Simulation summary

Q: What does DFT (r2SCAN) give for Ruddlesden–Popper Gd2Ti2O5S2?
A: The net moment is 0.00 μB per atom.

Task: estimate the DFT (r2SCAN) result for LaFeRuGe2 in I-4m2.
Answer: electrons per atom (filled shells, La 5d) 2.2, band centre from the Fermi level (filled shells, La 5d) -2.76 eV, electrons per atom (filled shells, La 4f) 0.2, band centre from the Fermi level (filled shells, La 4f) -2.01 eV, electrons per atom (filled shells, Fe 3d) 6.6 and band centre from the Fermi level (filled shells, Fe 3d) -3.06 eV

Task: estimate the DFT (r2SCAN) result for MnGaCr4S8 in F-43m.
Answer: nearest neighbours (Ga–S) 2.34 Å, nearest neighbours (Mn–S) 2.36 Å and nearest neighbours (Cr–S) 2.39 Å

Q: What does r²SCAN+rVV10 give for La2ScTe2S2 in I4/mmm?
A: The mean Bader basin volume (La) is 23.2 Å³, the mean Bader basin volume (Sc) is 9.8 Å³, the mean Bader basin volume (Te) is 42.6 Å³ and the mean Bader basin volume (S) is 24.3 Å³.

Q: What does DFT (r2SCAN) give for La2YbNbO6 in P21/c?
A: The electrons per atom (filled shells, Yb 4f) is 13.6, the band centre from the valence band top (filled shells, Yb 4f) is -0.30 eV, the electrons per atom (filled shells, Nb 4d) is 2.8, the band centre from the valence band top (filled shells, Nb 4d) is -5.26 eV, the electrons per atom (filled shells, O 2p) is 4.8 and the band centre from the valence band top (filled shells, O 2p) is -5.68 eV.

Task: estimate the DFT (r2SCAN) result for Zr3Ni4Ge2Si2 in Immm.
Answer: interband ε2 (0.5 eV) 59, interband ε2 (0.75 eV) 32, interband ε2 (1 eV) 29, interband ε2 (1.25 eV) 28, interband ε2 (1.5 eV) 25 and interband ε2 (2 eV) 20

Q: What does hybrid DFT (HSE06) give for C12H19NO2 in Cc?
A: The computed band gap is 6.35 eV.

Q: What does DFT (r2SCAN) give for HfFe4Zn8 in I4/mmm?
A: The volume is 14.0 Å³ per atom.

Q: What does DFT (r2SCAN) give for Y4CuAg2Zn in R-3m?
A: The plasma frequency is 4.36 eV, the rms Fermi velocity is 5.50 ×10⁵ m/s, the resistivity times mean free path is 14.7 ×10⁻¹⁶ Ω m², the lowest plasma frequency is 4.34 eV, the highest plasma frequency is 4.37 eV and the resistivity times mean free path along best axis is 14.6 ×10⁻¹⁶ Ω m².

Q: What does DFT (r2SCAN) give for NiPd3Sn2 in Ibam?
A: The width of hyperbolic range is 0.00 eV and the mean interband ε2 from 800 to 2500 nm is 52.

Task: estimate the r²SCAN+U result for CrTaO5 in Pnma.
Answer: volume 16.2 Å³ per atom

Q: What does r²SCAN+rVV10 shifted to the HSE06 gap give for Cs2NbBr2Cl4 in I4/mmm?
A: The refractive index at 589 nm (across c) is 1.78 and the refractive index at 589 nm (along c) is 1.70.